DFT results

crystal & space group & method & result \\
\hline
CH3CeO7S & P43 & DFT-HSE06 & size of the largest magnetic moment inside any cerium atomic sphere 0.95 μB \\
Ca4RhPd & No. 15 & DFT-r2SCAN & absorptive part of the interband relative permittivity at 3 eV 6.6; absorptive part of the interband relative permittivity at 5 eV 3.9 \\
ZrInSn2 & No. 123 & DFT-r2SCAN & hyperbolic bandwidth 0.00 eV; average interband ε₂ between 800 and 2500 nm 44 \\
SrRuF6 & No. 166 & r²SCAN shifted to the HSE06 gap & refractive index extrapolated to infinite wavelength 1.66; high-frequency dielectric constant 2.75; real part of the complex refractive index at 589 nm 1.69; long-wavelength Δn 0.054; 589 nm birefringence 0.053; energy at which direct absorption first reaches 1 per micrometre 2.58 eV \\